Calculated properties

According to DFT-r2SCAN, Ba2CaCuGa2F14 in C2/c has a magnetic moment of 0.05 μB/atom.

According to DFT-r2SCAN, YCu₂As₂O₄Se₂ in #12 has a magnetic moment of 0.00 μB/atom.

At the DFT-r2SCAN level, MoCr2Pt9 in P4/mmm shows a magnetic moment of 0.62 μB/atom.

At the DFT-r2SCAN level, ScTiIrO6 in P-31c shows a magnetic moment of 0.00 μB/atom.